| formula | space group | case | functional | result |
|---|---|---|---|---|
| Zr-Ta compound Zr4Ta | No. 2 | - | vdW-DF3-opt1 | density of states within about 0.4 eV of the Fermi level 1.569 states/eV per atom |
| AgN2P | No. 122 | at 12 GPa | PET-OMAD-S (machine-learned potential) | volume 10.3 Å³/atom |